- SrCu$_{3}$InTe$_{4}$ (space group Ama2): SevenNet-l3i5 (machine-learned potential) volume 28.2 Å³/atom
- Pb$_{7}$SnS$_{6}$Se$_{2}$ (space group P2/m): MACE-MPA-0 (machine-learned potential) (remark: without LO-TO splitting) highest phonon wavenumber at q = 0 (without LO–TO splitting) 245 1/cm
- Ag$_{3}$CuS$_{2}$ (space group I4$_{1}$/a), -1.6% biaxial strain in the (001) plane: mTASK m$_{h}$* (harmonic average over directions) 0.690 m₀
- Nb$_{2}$WCo$_{4}$Ni (space group Pmmm): LAK average DOS within approximately ±0.2 eV of the Fermi level 0.752 states/eV per atom